First-principles data

Task: estimate the r²SCAN, on the structure from r²SCANh result for LiNbO2 in P63/mmc.
Answer: ε∞ (r2SCAN) 8.22

Q: What does r²SCAN, on the structure from B3LYP give for MgBeGe2As4 in I-4?
A: The ε∞ (r2SCAN) is 11.60.

Q: What does r²SCAN, on the structure from r²SCANh give for Cu2SiTe3 in Cc?
A: The ε∞ (r2SCAN) is 13.99.

Task: estimate the r²SCAN, on the structure from HSEsol result for InAsS3 in Cmc21.
Answer: ε∞ (r2SCAN) 8.67

Task: estimate the r²SCAN, on the structure from HSE06 result for monoclinic InVO4 in C2/m.
Answer: ε∞ (r2SCAN) 3.81

Q: What does r²SCAN, on the structure from r²SCANh give for HgZn2Se3 in Fdd2?
A: The ε∞ (r2SCAN) is 7.84.

Task: estimate the r²SCAN, on the structure from r²SCAN0 result for Ba3TiO5 in I4/mcm.
Answer: ε∞ (r2SCAN) 3.90

Task: estimate the r²SCAN, on the structure from B3LYP result for Cu2S in P43212.
Answer: ε∞ (r2SCAN) 11.36

Q: What does r²SCAN, on the structure from r²SCAN+rVV10 give for Ge2TeS in P21/m?
A: The ε∞ (r2SCAN) is 15.01.

Task: estimate the r²SCAN, on the structure from HSEsol result for Cd2ZnTe3 in Cc.
Answer: ε∞ (r2SCAN) 7.61

Task: estimate the r²SCAN, on the structure from r²SCANh result for ZnInGaTe4 in I-4.
Answer: ε∞ (r2SCAN) 8.75

Task: estimate the r²SCAN, on the structure from HSE06 result for BaCaTi2O6 in Amm2.
Answer: ε∞ (r2SCAN) 4.70

Q: What does r²SCAN, on the structure from r²SCANh give for YVO4 in I41/amd?
A: The ε∞ (r2SCAN) is 3.95.

Q: What does r²SCAN, on the structure from r²SCAN0 give for B20 RuSi?
A: The ε∞ (r2SCAN) is 34.06.

Q: What does r²SCAN, on the structure from r²SCAN+rVV10 give for In6Se3S2 in P21/m?
A: The ε∞ (r2SCAN) is 10.40.

Q: What does r²SCAN, on the structure from r²SCANh give for SbAsSe3 in P21/c?
A: The ε∞ (r2SCAN) is 7.69.